formula	symmetry	system	functional	remark	result	experiment
CoNiSe4	P2/m	(1 1 0) facet, 11.6 Å thick film	DFT (PBEsol)	-	avg. NN distance r_NN 2.339 angstrom; z_max − z_min of the slab's atomic positions 10.01 angstrom; shortest interatomic distance 2.257 angstrom	-
lithium tantalate	P4/mbm	-	DFT-LDA	-	D_calc 7.079 g/cm3; avg. NN distance r_NN 2.037 angstrom; a 5.329 angstrom; unit-cell parameter c 3.897 angstrom; Li–neighbour distance averaged over the 8 closest atoms 2.507 angstrom	LiTaO3 (R3c): density = 7.428 g/cm³ (stoichiometric composition)
MoW2Se3Te3	-	two-dimensional structure	DFT (PBEsol)	doubtful	VBM depth below vacuum 5.40 eV	-
AlInGa4As6	Cm	-	PBE0	-	calculated E_g 2.04 eV	-
PbSi2Ge3	Imm2	(010) surface, 18.3 Å film	DFT (PBEsol)	-	work function φ 4.68 eV	-
boron nitride	P-6m2	two-dimensional structure, 2 layers thick	SCAN	doubtful	electron affinity χ 1.14 eV	BN (cubic, F-43m): electron affinity = -0.3 eV
Ta3Ge5Si	C2	-	CHGNet 0.3.0 (machine-learned potential)	-	volume 16.1 A^3/atom	-
AgAl3	P4/mmm	Si substituting for Al (next to 4 Ag and 8 Al), under -1% of biaxial strain in the (001) plane, 16.7% Si	DFT (PBE)	-	DOS within ~0.4 eV of E_F 0.361 states/eV per atom	-
Cd3SSe2	Cmc2_1	(1 1 0) facet, 8.5 Å thick film	DFT (PBE)	-	VBM depth below vacuum 5.93 eV	-
Ti2CN	Pmmn	(0 1 0) facet, 8.5 Å thick film	r2SCAN meta-GGA	doubtful: it includes the strain energy of another functional's geometry	surface energy σ 1.52 J m-2	-
CuAlNCl	P3m1	-	PBE+D3	-	conduction-band effective mass 0.37 m0	-
NbWS4	P-6m2	neutral point defect W_Nb, 24-atom simulation cell, with respect to the elemental phases	r2SCAN meta-GGA	doubtful: it includes the strain energy of another functional's geometry	ΔE_f 0.52 eV	-
ordered WS1.5Se0.5	Cm	two-dimensional structure, 1 layer thick	HSE06@PBE	-	electron affinity χ 3.28 eV	-
SnGeSb4Se4Te4	Cm	two-dimensional structure, 2 layers thick	rVV10	-	cleaving energy 0.47 J m-2	-
ordered As2Se0.5S0.5	P3m1	-	rev-vdW-DF2	-	a 3.704 angstrom; unit-cell parameter c 21.63 angstrom	-
HfSiC2	R3m	(11-20) facet, 8.2 Å thick film	DFT (PBEsol)	-	electron affinity χ 3.11 eV	-
Cd3Hg2Se2Te3	Cm	-	r2SCAN meta-GGA	-	a 7.850 angstrom; lattice parameter b 4.532 angstrom; unit-cell parameter c 18.66 angstrom	-
gold(I) oxide	Pn-3m	neutral point defect V_O, 24-site supercell, μ_Au at the Au-rich limit	DFT (PBEsol)	-	ΔE_f 0.36 eV	-
Bi2Sb2Se3Te3	Pm	sheet, 2 layers	DFT-LDA	doubtful	electron affinity χ 5.03 eV	-
nickel germanate	I4_1/amd	point defect Al_Ge, 1 out of 4	r2SCAN meta-GGA	-	a 5.780 angstrom; unit-cell parameter c 8.231 angstrom; doped-site bond distance d_avg, averaged over the 4 nearest neighbours 1.801 angstrom; volume change per atom -1.210 %	-
ordered Si0.5Sn0.5	P3m1	neutral point defect V_Sn (site 1 of 3), 24-site supercell, μ_Si at the Si-rich limit	PET-OMat-S (machine-learned potential)	-	ΔE_f 2.27 eV	-
wurtzite aluminum nitride	P6_3mc	(11-20) facet, 7.8 Å thick film	PBE0@PBE	-	calculated min. direct gap 4.633 eV	bulk AlN (wurtzite, P63mc): band gap = 6.2 eV (300 K, direct)
CdBiO2Br	P2_1/m	(0 1 0) facet, 6.3 Å thick film	PBE+D3(BJ)	-	VBM depth below vacuum 5.91 eV	-
TaNiAl2	I-4m2	(1 0 0) facet, 7.5 Å thick film	WC	-	work function φ 4.16 eV	-